Q: What does r2SCAN+rVV10 give for one CO2 molecule in amorphous As2Se3 network (at one cell's bottleneck, centred 1.62 Å from the nearest atom of the undisturbed glass, closest contact O to Se 3.04 Å, at the transition state) (remark: a learned potential made the glass)?
A: The net AIM charge on the molecule is -0.08 e, the greatest distance between bonded atoms of the molecule is 1.172 Å, the maximum atomic displacement of the glass is 2.43 Å and the strain energy E_strain of the host glass is 0.55 eV.

Q: What does r2SCAN+rVV10 give for one HCl molecule in amorphous TiSi2O6 network (at one cell's lowest site, centred 2.96 Å from the nearest atom of the undisturbed glass, closest contact H to O 2.02 Å, at rest) (remark: a learned potential made the glass; for the intact gas, which may also react with the glass)?
A: The net AIM charge on the molecule is 0.00 e, the guest molecule bond length is 1.289 Å, the maximum atomic displacement of the glass is 0.07 Å and the strain energy E_strain of the host glass is 0.02 eV.